When HfRhAs (Pnma, #62) is calculated with AM05, the calculated bandgap energy is 0.0 eV. We ran DD-r2SCANH on Sn6B3O9Br2Cl (R3, #146) and found that its calculated bandgap energy is 4.1 eV. We ran r2SCAN+SOC on Zr2Mo3Si4 (P21/c) and found that its calculated bandgap energy is 0.0 eV. When BaSrSn2N4 (I-4, #82) is calculated with HSE06, the calculated bandgap energy is 2.4 eV. We ran HSE06 on the (110) surface of TaMo3 (Fm-3m) (8.9 Å film) and found that its calculated bandgap energy is 0.0 eV. When Cd3HgO4 (010) (Pmn21, #31) (12.7 Å thick layer) is calculated with HISS, the calculated bandgap energy is 1.6 eV. When CuAl6 (Fmmm, #69) is calculated with r2SCAN, the calculated bandgap energy is 0.0 eV. When LaRu2GeSi (100) (I4mm, #107) (4.2 Å thick layer) is calculated with HSE12, the calculated bandgap energy is 0.0 eV.